Calculations on O vacancy decorated with 2 F atoms near the amorphous HfO$_2$/amorphous SiO$_2$ interface (depth in a-HfO$_2$ = 2.0 Å, relative to interface 1) with HISS (remark: one site in one model; a metastable level in HSE06; the same calculation in HSE06 missed its lab check) yield a transition level above valence band of amorphous HfO2 (+1/0) of 1.00 eV.